When Ge4SSe2Te (Pm) is calculated with r2SCAN+rVV10, the average spacing between neighboring layers is 5.536 Å.